Crystal  Symmetry  Case  Theory  Remark  Result
Zr3S3Se2Te  #156  -  DFT-HSE06  doubtful: it includes the strain energy of another functional's geometry  formation energy from the elements -1.55 eV atom⁻¹
NbTiSi2As2  #99  -  HISS  without LO-TO splitting  top zone-centre optical mode 435 1/cm
Mo4RhPt3 intermetallic  #38  -  DFT-r2SCAN  -  electron-phonon interaction constant lambda 0.363; electron mean free path λ (300 K) 8.168 nm
Mn2FePb intermetallic  #216  -  DFT-HSE06  not the ground state  formation energy from the elements 0.34 eV atom⁻¹
PSeCl  #156  lattice fixed to that of AsSeCl  HSE06+D3  -  wavenumber of the lowest-lying optical phonon at the Brillouin zone centre (negative if imaginary) -82.41 1/cm
NiRbSbF6  #143  -  PBEsol0  -  atomic volume 17.0 A^3/atom
delta′-dititanium nitride  -  +2% biaxial strain parallel to (001), zero out-of-plane strain  DFT-HSE06  -  wavenumber of the lowest-lying optical phonon at the Brillouin zone centre (negative if imaginary) 220.1 1/cm
iridium carbide (IrC)  #194  lattice fixed to that of IrB  DFT-HSE06  -  wavenumber of the lowest-lying optical phonon at the Brillouin zone centre (negative if imaginary) -1028 1/cm